| crystal | symmetry | case | functional | remark | result |
|---|---|---|---|---|---|
| TaSi2 | P6_222, No. 180 | 0.2 atomic percent excess tantalum | PBEsol + dilute-defect thermodynamics | the same calculation in r2SCAN missed its lab check on diffusion in compounds; a lower path may exist | Q_eff (Ta vacancy, ∥ c, 300 °C), formation plus migration 9.28 eV; apparent c-axis diffusion activation energy at 300 °C, Si antisite–vacancy complex mechanism, formation plus migration 14.51 eV; effective E_a of diffusion by the divacancy mechanism at 300 °C, c direction, sum of formation and migration energies 7.93 eV; effective diffusion activation energy, interstitial Ta, c direction, 300 °C, including formation and migration contributions 5.66 eV |
| Al3Ta | I4/mmm | 0.2 at.% excess Ta, D022 structure | r²SCAN + dilute-defect thermodynamics | this method missed its lab check on diffusion in compounds; a lower path may exist | in-plane (⟂ c) effective diffusion activation energy at 300 °C, Ta vacancy mechanism, including formation and migration terms 6.97 eV; effective E_a of diffusion by the divacancy mechanism at 300 °C, basal plane, sum of formation and migration energies 6.21 eV |